DFT results

| Formula | Case | Theory | Remark | Result |
|---|---|---|---|---|
| Ta(NMe2)5 adsorbed on W(110), with half a layer of O in threefold hollows (2×1) | coverage 0.88 per nm², intact | r2SCAN+rVV10 | - | net Bader charge on the adsorbate 0.15 e; work function change on adsorption -1.33 eV |
| reaction InCl2(PH3)(g) + e⁻ → InCl(PH3)(g) + Cl⁻(g) | - | ωB97M-V//ωB97X-D3(BJ) | not checked against measurements | thermochemical threshold energy at 0 K -1.46 eV |